Formula, Functional, Remark, Result
adsorbed BH2 on Ir(111), rev-vdW-DF2, -, nearest-neighbour B_ads–Ir_surf distance 2.05 Å; nearest-neighbour H_ads–Ir_surf distance 1.80 Å; B–H bond length in the adsorbate 1.36 Å
BC adspecies on the Si-terminated (011) surface of IrSi (cell axes b < a < c), rev-vdW-DF2, the surface itself rearranges, nearest-neighbour B_ads–Ir_surf distance 2.00 Å; nearest-neighbour B_ads–Si_surf distance 2.41 Å; nearest-neighbour C_ads–Si_surf distance 1.81 Å; nearest-neighbour C_ads–Ir_surf distance 2.12 Å; B–C bond length in the adsorbate 1.47 Å